DFT results

Calculations on xenotime YPO4 with PBE yield an average electron effective mass of 1.51 mₑ.
With PBE, we obtain for Ti2TaNi2Al11 (space group P4mm) an average DOS within approximately ±0.4 eV of the Fermi level of 0.386 states/eV per atom.